We ran r2SCAN+rVV10 on one Xe atom in trigonally bonded (sp²) a-BN (at one cell's bottleneck, in a ring of 7 B and 7 N atoms, centred 1.55 Å from the nearest atom of the undisturbed glass, closest contact Xe to B 2.44 Å) (remark: not checked against measurements; the glass is a bond-switching model; bonds of the glass change) and found that its bottleneck energy of the easiest permeation path through the glass, relative to the permeant in vacuum is 6.48 eV, its migration barrier from the lowest-energy site to the highest saddle point on the most favorable path through the glass is 6.64 eV and its zero-point energy correction to the permeation barrier is 0.02 eV. We ran r2SCAN+rVV10 on AsH3 on the 0.5 ML threefold-O (2×1) precovered W(110) surface (coverage 0.88 per nm², intact) (remark: not checked against measurements; at best metastable, as a reacted form is lower in r2SCAN+rVV10) and found that its ΔE_ads (negative means binding) is -0.92 eV. We ran ωB97M-V without VV10//ωB97X-D3(BJ) on gaseous SnH3(SMe) (name: trihydrido(methanethiolato)tin) and found that its permanent electric dipole moment is 1.42 D. We ran HSE06 (partly with r2SCAN force constants) + T-matrix and Boltzmann transport on Zn_Si in c-Si (charge -2, no free-carrier scattering, 1e20 defects/cm³) (remark: the same calculation in r2SCAN missed its lab check on dopants that give free carriers) and found that its mean phonon relaxation rate due to defect scattering at 1 THz is 0.11 ns⁻¹, its mean phonon relaxation rate due to defect scattering at 1.5 THz is 0.71 ns⁻¹, its mean phonon relaxation rate due to defect scattering at 2 THz is 3.9 ns⁻¹, its mean phonon relaxation rate due to defect scattering at 3 THz is 270 ns⁻¹, its mean phonon relaxation rate due to defect scattering at 4 THz is 120 ns⁻¹ and its mean phonon relaxation rate due to defect scattering at 6 THz is 95 ns⁻¹. When the gas-phase dissociation InMe(NHtBu)⁺ → InMe⁺ + NHtBu is calculated with ωB97M-V//ωB97X-D3(BJ) (remark: not checked against measurements), the ΔE of dissociation at 0 K is 2.95 eV. When Nb on Hf's site in HfO2 [Pca21] is calculated with r2SCAN with HSE06 band edges (remark: such peaks were too low in GaN; this method missed its lab check on levels), the emission peak energy for radiative hole capture in charge state 0 is 2.95 eV. We ran r2SCAN+rVV10 on a w-Al0.67Sc0.33N(0001) capacitor (Al(111) electrodes, shorted, V = 0) (8 cation planes thick, ordered alloy with zigzag chains of the rarer cation, fcc Al strained to fit the film, abrupt single-domain model, with 2/3 N added for each outermost cation at its top interface, polarized toward the top interface) (remark: not checked against measurements; an electrode reconstructed; an electrode reconstructed in the reference capacitor; includes any change in the interface's reconstruction) and found that its ΔE(stoichiometric → N-rich interface), with N taken from N2 at 0 K, uncorrected is -2.84 eV per N added. We ran r2SCAN molecular dynamics on a primary knock-on germanium atom in Ge [No. 227] (bonded to 4 Ge, 144-atom cell at 0 K, kicked about 3° off [110], 37° from pointing at a bonded neighbour, on a line that passes 0.2 Å from the Ge atom 4.0 Å ahead, one trajectory after a recoil of 32.6 eV) and found that its E_pot(t = 59.76 fs) − E_pot(perfect crystal) is 13.45 eV, its E_pot(t = 88.85 fs) − E_pot(perfect crystal) is 15.61 eV, its E_pot(t = 135.23 fs) − E_pot(perfect crystal) is 21.57 eV, its E_pot(t = 197.81 fs) − E_pot(perfect crystal) is 23.48 eV, its E_pot(t = 296.34 fs) − E_pot(perfect crystal) is 20.22 eV and its E_pot(t = 448.29 fs) − E_pot(perfect crystal) is 17.51 eV. When CHCHCCHO(ads) → CHCHCCH(ads) + O(ads) on the Cu(111) surface is calculated with harmonic transition-state theory on rev-vdW-DF2 (remark: this method missed its lab check on barriers), the log10 k_fwd (s⁻¹) at 200 °C is -7.2, the log10 k_fwd (s⁻¹) at 300 °C is -3.7, the log10 k_fwd (s⁻¹) at 400 °C is -1.2 and the log10 of the reverse rate constant in s⁻¹ at 300 °C, per site at unit coverages is 3.9. When substitutional Al on the Ru sublattice paired with a single Ru vacancy in Ru2Al3 [No. 139] is calculated with r2SCAN + transition-state theory with r2SCAN vibrations (remark: this method missed its lab check on diffusion in compounds; uses lower magnetic states in which it wasn't relaxed), the log10 of the defect diffusivity in the basal plane in cm²/s at 300 °C is -25.6. We ran LAK on r2SCAN geometries on an O atom (bonded to 2 In and 2 Zn; 3.18 Å from the defect) at interstitial H (charge +1; as a hydroxyl; nearest metals Zn at 2.2 Å, Zn at 2.4 Å, Zn at 2.5 Å, Ga at 2.5 Å and In at 2.7 Å) in amorphous In-Ga-Zn oxide (In:Ga:Zn = 1:1:2) (remark: such values missed their lab check; a learned potential made the glass) and found that its electric quadrupole coupling constant C_Q of the O-17 nucleus is 1.80 MHz. We ran ωB97M-V//r2SCAN+rVV10 on the reaction O-GaMe2* + O → O-GaMe(CH2)* + OH (hydrogen abstraction by a radical; following O-H* + GaMe3 → O-GaMe2* + CH4; the grafted Ga is bonded to one O and one OH of the surface) on hydroxylated (010) surface of β-Ga2O3 with terminal and bridging OH densities of 5.8 and 5.8 nm⁻², respectively (1.37 nm² cell) (remark: not checked against measurements; its electronic state is in doubt) and found that its ΔE_rxn from the separated reactants to the adsorbed products, prior to desorption is -0.55 eV and its energy required to desorb the gaseous product is 0.43 eV.